r²SCAN on r²SCAN+rVV10 geometries predicts that a surface Zn atom (bonded to 3 O, and to C of the adsorbate; 1.1 Å below the adsorbate-free surface's top heavy atom; one of 2 alike) beside adsorbed InCp (with a ligand detached from its metal) on pristine surface of amorphous InGaZnO₄ (coverage 0.86 per nm²) (remark: one small patch, and a learned potential made the glass; partly dissociated, with a bond stretched by over 18%) has a Bader charge of Zn (ground state) of 1.25 e and a Bader charge of Zn (with the core hole, counting its charge) of 1.79 e.
r²SCAN on r²SCAN+rVV10 geometries gives a surface Zn atom (bonded to 2 O, and to 2 F of the adsorbate; 0.2 Å above the adsorbate-free surface's top heavy atom) beside intact adsorbed MoF6 on wurtzite (B4) ZnO with a bare (101̄0) surface (coverage 0.75 per nm²) (remark: at best metastable, as a reacted form is lower; a bond of the surface opens) a Bader charge of Zn (ground state) of 1.39 e and a Bader charge of Zn (with the core hole, counting its charge) of 1.96 e.
DFT-r2SCAN predicts that Zn on the Ta site in TaN (P6̄m2) has a Bader charge of Zn of 0.86 e, a magnetic moment of Zn of 0.04 μB, a relaxation volume of -0.5 Å³, a shortest Zn-N distance of 2.31 Å and a shortest Zn-Ta distance of 2.85 Å.
DFT-r2SCAN predicts that a defect pair of Zn on the Ga site and Si on the Ga site in beta-Ga₂O₃ (charge 0, on the Ga site with 4 O at 1.84 to 1.87 Å, atom: Zn with 4 O at 1.90 to 1.99 Å, part of the defect) has a Bader charge of Zn (ground state) of 1.32 e.
DFT-r2SCAN gives a vacancy of Zn next to interstitial H in zinc-blende ZnSe (F-43m) (charge -1, atom: Zn with 4 Se at 2.40 to 2.49 Å, 3.9 Å from the defect) a Bader charge of Zn (ground state) of 0.79 e and a change in the Bader charge of Zn (from the perfect crystal) of -0.01 e.
DFT-r2SCAN predicts that Zn migration by the vacancy mechanism in Mo2C (Pbcn) (on Mo's site, paired with a vacancy of Mo, axes a < c < b) has a Bader charge of Zn (in the lowest state) of 0.62 e, a magnetic moment of Zn (in the lowest state) of 0 μB, a relaxation volume (in the lowest state) of -5.3 Å³ and a shortest Zn-C distance (in the lowest state) of 2.14 Å.
DFT-r2SCAN predicts that Zn_Ta in a-Ru₃₇Ta₃₇N₂₆ (mean over sites) (remark: a learned potential made the glass) has a Bader charge of Zn of 0.40 e, a Bader volume of Zn of 12.2 Å³, a magnetic moment of Zn of 0 μB and a distance from Zn to its nearest atom of 2.17 Å.
DFT-r2SCAN predicts that an extra Zn atom in amorphous W39Si23N38 (relaxed from the largest voids, mean over sites) (remark: a learned potential made the glass) has a Bader charge of Zn (at rest) of 0.71 e, a Bader volume of Zn (at rest) of 12.5 Å³, a magnetic moment of Zn (at rest) of 0 μB and a distance from Zn to its nearest atom (at rest) of 2.00 Å.
DFT-r2SCAN gives Na on Zn's site in zinc-blende ZnS (F-43m) (charge -1, atom: Zn with 4 S at 2.28 to 2.35 Å, 3.8 Å from the defect) a Bader charge of Zn (ground state) of 0.94 e and a change in the Bader charge of Zn (from the perfect crystal) of 0.00 e.
DFT-r2SCAN gives Zn migration by the interstitial mechanism in TiSi2 (Cmcm) (axes a < c < b) a Bader charge of Zn (in the lowest state) of -0.75 e, a magnetic moment of Zn (in the lowest state) of 0 μB, a relaxation volume (in the lowest state) of 20.4 Å³, a shortest Zn-Si distance (in the lowest state) of 2.19 Å and a shortest Zn-Ti distance (in the lowest state) of 2.76 Å.
r²SCAN on r²SCAN+rVV10 geometries predicts that a Zn atom (in CH3O3Zn; bonded to 2 O, and to 2 O of the surface) of the adsorbed product of the step O-ZnMe* + O3 → O-Zn(OOOMe)* (earlier: ZnMe2 binds at O-H and loses Me as CH4) on α-cristobalite SiO2(101) with 4.9 single silanols per nm² (coverage 0.61 per nm²) (remark: the product may have lower forms) has a Bader charge of Zn (ground state) of 1.33 e, a Bader charge of Zn (with the core hole, counting its charge) of 1.94 e and an adsorbate's gain of Bader electrons with the core hole (which overstates the charge transfer) of 0.23.
DFT-r2SCAN predicts that an extra Zn atom in amorphous Ta39Al14N47 (relaxed from the largest voids, mean over sites) (remark: a learned potential made the glass) has a Bader charge of Zn (at rest) of 0.15 e, a Bader volume of Zn (at rest) of 13.9 Å³, a magnetic moment of Zn (at rest) of 0 μB and a distance from Zn to its nearest atom (at rest) of 2.06 Å.